Calculated properties

| Crystal | Symmetry | System | Functional | Remark | Result |
|---|---|---|---|---|---|
| Al0.75Sc0.25N with 8.33% cation-site Ga doping in the layered-hexagonal (h-BN-type) phase, layers held planar | - | ε_xx = ε_yy = -1% referred to the wurtzite phase's (0001) plane, one SQS realization, Al32Sc12Ga4N48 | r²SCAN+rVV10 | - | ECN(N) 3.3; average bond distance of N to its bonded neighbors 1.855 angstrom |
| rutile TiO2 with 1 Ge for Ti in 8 formula units | - | (001) film at -2% biaxial strain, space group C2/m | HSE06 on r²SCAN+rVV10 geometries | not checked against measurements | calculated band gap E_g 3.50 eV |
| I–Re pair (neutral atoms, isolated) | - | sign convention: + for a positive Re end, state: lowest found | scalar-relativistic r²SCAN | - | μ(R = 0.9 Å) -4.19 D; μ(R = 1 Å) -3.20 D; μ(R = 1.1 Å) -2.14 D; μ(R = 1.2 Å) -1.50 D; μ(R = 1.3 Å) -1.58 D; μ(R = 1.4 Å) -0.76 D |
| amorphous In-Ga-Zn-O (In:Ga:Zn = 10:1:1) | - | In atom (neighbours O at 2.01, 2.05, 2.08, 2.26 and 2.34 Å; nearest metal In at 3.27 Å; 2.51 Å from the defect) at an O vacancy (charge +2; the missing O was bonded to 3 In and 1 Zn; nearest metals In at 2.5 Å, In at 2.5 Å, In at 2.6 Å, Zn at 2.7 Å and In at 3.3 Å) | HSE06 ΔSCF on r²SCAN geometries | not checked against measurements; a learned potential made the glass; without the cell's charged background, about 0.2 eV higher per unit of positive charge | In 3d chemical shift in binding energy, referenced to the average of all In sites in the defect-free film 0.19 eV |
| alpha-Al2O3 | R-3c | Al vacancy (V_Al), charge +2, spin 3/2, about C1 symmetry, nucleus: O with 3 Al at 1.85 to 1.95 Å, 3.06 Å from the atom with the most spin | HSE | a lower, rearranged state exists; the state is in doubt | oxygen-17 hyperfine interaction tensor eigenvalue closest to zero 21.9 MHz; intermediate-magnitude principal value of the ¹⁷O hyperfine tensor 22.0 MHz; principal component of A(¹⁷O) with the largest absolute value -95.2 MHz; core correction A_1c to the ¹⁷O Fermi-contact hyperfine coupling 32.7 MHz |
| α-cristobalite SiO2(101) with 4.9 single silanols per nm² | - | etch step (*NH)3SiF + HF(g) → (*NH)2SiF2 + *NH2 (HF breaking the Si-N back bond; NH in place of three of the site's O neighbours), 1.63 nm² cell | ωB97M-V//r²SCAN+rVV10 | r2SCAN+rVV10 missed its lab check on barriers | activation energy from the adsorbed state 1.16 eV; transition-state energy vs. reactants at infinite separation 0.54 eV; reverse reaction barrier 1.06 eV |
| Al2MgO4 spinel | - | substitutional Fe on the Mg site (Fe_Mg) | DD-RSH-CAM | less sure for a partly filled d or f shell; the carriers may be the host's own; a charge may not be stable; the host's gap may be too wide; this method missed its lab check | (4+/2+) charge transition level above the VBM 0.51 eV; (4+/2+) charge transition level below the CBM 8.73 eV; (2+/+) charge transition level above the VBM 0.74 eV; (2+/+) charge transition level below the CBM 8.50 eV |
| vacant O site with 2 additional F near the a-SiO2/a-InGaZnO4 interface (model #2) | - | in the amorphous InGaZnO4, 0.5 Å away from interface 2 | r²SCAN | one site in one model; the defect moves or rebonds away from this site; a lower structure may be missing; not checked against measurements | passivation reaction energy referenced to F2 molecules, with the Fermi level at mid-gap of amorphous InGaZnO4 (negative = exothermic) -5.90 eV; energy of the passivation reaction with 2 HF that releases H2 (negative = exothermic), E_F at midgap of amorphous InGaZnO4 -0.26 eV |
| the reaction CH3CH(CH3)CH2C(CH3)CH3* → CH3CH(CH3)CHC(CH3)CH3* + H* on Ru(0001) | - | - | r²SCAN+rVV10//rev-vdW-DF2 | not checked against measurements | reaction energy for separately adsorbed reactants and products -0.66 eV |
| cubic ZnSe | - | interstitial C (C_i) | HSE | a lower state may be missing; a charge may not be stable; this method missed its lab check | highest stable charge state 3 e |
| interstitial H in amorphous In-Sn oxide (In:Sn = 9:1) | - | charge -1, as a hydroxyl whose O is bonded to In at 2.15 Å, Sn at 2.34 Å, with the next O 1.91 Å from H | r²SCAN | a learned potential made the glass; this method's wavenumbers just missed their lab check | ω(O-H), harmonic stretch 3533 cm⁻¹; length of the O–H bond 0.974 angstrom; Bader atomic charge of H 0.57 e |
| bare Si(001)-2×1 | - | band of the rock of GeH2 bonded to Ge and Si (mixed with the rock of GeH2 bonded to Ge; motion of the slab's own bonds; one mode per cell) at the reacting site after the step Ge2H6(g) → Ge2H5* + H* (at neighbouring atoms of two dimers in one row (bare Si and bare Si)), 2.4 nm² surface cell | rev-vdW-DF2 | not checked against measurements; the product may have lower forms; less sure, as it couples to atoms that were held | infrared band strength per cell for out-of-plane polarisation 0.0 km/mol |
| gas-phase reaction RhCp(C2H4)(CO) → RhCp(C2H4) + CO | - | - | PBE0-D3(BJ) | not checked against measurements | bond dissociation enthalpy at 298 K 219.6 kJ mol⁻¹; entropy change of the reaction at 298 K and 1 bar 153 J/(mol K) |
| clean Si(001)-2×1, with one Sb atom in the nearest like top site that isn't bonded to the site | - | reaction SiH2Cl2(g) → SiHCl2* + H* (dissociative adsorption) at the two atoms of one dimer (bare Si and bare Si), 2.36 nm² cell | r²SCAN+rVV10 | this method missed its lab check on barriers | activation energy from the adsorbed state 0.20 eV; saddle-point energy relative to the separated reactants -0.23 eV; E_a,rev 2.22 eV; overall barrier height, largest energy difference between any state and a later, higher one 0.20 eV |
| gas-phase dissociative ionization e⁻ + ZnMe(CH2tBu) → ZnMe⁺ + CH2tBu + 2 e⁻ | - | - | PBE0-D3(BJ)//ωB97X-D3(BJ) | not checked against measurements | 0 K thermochemical threshold energy 10.18 eV |
| amorphous HfO2 with 6.7 OH per nm² | - | reaction [C4H7O2]* + HfCp(NMe2)3 → NMe2* + [C4H7O2]Hf(C5H5)(NMe2)2* (HfCp(NMe2)3 = (cyclopentadienyl)tris(dimethylamido)hafnium) at a full inhibitor layer of butanoic acid (bound by nPrCOOH + OH* → C4H7O2* + H2O; 5.0 per nm²), less one molecule per cell,, 1.19 nm² cell | optB88-vdW//r²SCAN+rVV10 | not checked against measurements; from a constrained structure, not a true saddle; one patch of a glass that a learned potential made | E_TS − E(separated reactants) 2.99 eV; activation barrier from the adsorbed state 4.25 eV |